compound; symmetry; method; phonon free energy at 50 K [meV per atom]; phonon free energy at 100 K [meV per atom]; phonon free energy at 200 K [meV per atom]; phonon free energy at 298 K [meV per atom]; phonon free energy at 600 K [meV per atom]; phonon free energy at 1000 K [meV per atom]
ordered Cd0.5Zn0.5Te; P3m1; r2SCAN+rVV10; 19; 12; -17; -58; -227; -511